First-principles data

AlN, As_Al defect, charge -3, spin 1/2, about C1 symmetry, nucleus: Al with 4 N at 1.81 to 1.90 Å, 3.22 Å from the atom with the most spin by r2SCAN on HSE06 geometries (remark: this charge is never the stable one) => e²qQ/h of ²⁷Al -4.77 MHz, Voronoi spin population of the atom 0.008 electrons
α-Al₂O₃, (N_O + Hᵢ) complex, charge -1, spin 1/2, about C1 symmetry, nucleus: Al with 6 O at 1.88 to 1.97 Å and 1 H at 1.93 Å, 1.93 Å from the atom with the most spin by r2SCAN on HSE06 geometries (remark: this charge is never the stable one) => e²qQ/h of ²⁷Al 0.76 MHz, Voronoi spin population of the atom 0.003 electrons